Formula & Symmetry & System & Functional & Remark & Result \\
\hline
Pb$_{7}$S$_{3}$Se$_{4}$ & C2/m & neutral sulfur antisite on the selenium site (SSe) (site 2 of 2), relative to the pure elements, supercell of 42 atoms & r²SCAN & - & formation enthalpy 0.0 eV \\
(010)-oriented Nb$_{2}$TaSc$_{3}$C$_{6}$ surface & C2/m & t$_{film}$ = 14.3 Å & PET-MAD-S 1.6 (machine-learned potential) & - & surface energy γ 3.1 J/m^2 \\
Ga5Al2As6Sb & Cm & neutral Ga-on-Al antisite (next to 4 As), 42-atom cell, from the pure elements & HSE & - & formation enthalpy 0.3 eV \\
(100)-oriented NiNb$_{2}$Ge$_{2}$ surface & C2/m & t$_{film}$ = 8.6 Å & HSE12s & doubtful: it includes the strain energy of another functional's geometry & surface energy γ 2.1 J/m^2 \\
TiCo3Al2 & Cmmm & (010) surface, 18.3 Å film & r²SCAN & - & work function 4.6 eV \\
SnNi$_{5}$Ge & P4/mmm & - & HISS & - & D(E) averaged from about 0.4 eV below to about 0.4 eV above E$_{F}$ 0.173 states/eV per atom \\
HfGeTe & - & (100) film, ≈10 Å thick, Ge → Pb substitution at the outermost Ge sites & HSE & - & work function 4.3 eV \\
Al$_{6}$GaN$_{3}$P$_{4}$ & R3m & neutral phosphorus antisite on the nitrogen site (PN) (next to 3 Al and 1 Ga), relative to the pure elements, supercell of 42 atoms & PET-OMat-S (machine-learned potential) & - & formation enthalpy -0.2 eV \\